[harmonic transition-state theory on RPBE//rev-vdW-DF2] bond scission of adsorbed CH3C(C)C(CH)(CH3)O that gives CH3C(C)C(C)(CH3)O* and H* on ruthenium (0001): log10 of the rate constant of the forward reaction in s⁻¹ at 200 °C = 10.8, log10 of the rate constant of the forward reaction in s⁻¹ at 300 °C = 11.2, log10 of the rate constant of the forward reaction in s⁻¹ at 400 °C = 11.6, log10 kb (s⁻¹ per site, unit coverages) at 300 °C = 7.5